Simulation summary

[r²SCAN+rVV10 with HSE06 band edges] Cr2AlC(0001) (P6_3/mmc)/BN(0001) (P6_3/mmc) stack (remark: this method failed a lab check: a barrier's change between two metals on one substrate): ΦBn = 2.24 eV, ΦBp = 3.27 eV
[r²SCAN+rVV10 with HSE06 band edges] Pt(001) on Zr-ended CaZrO3(010) (orthorhombic perovskite structure): ΦBn = 3.00 eV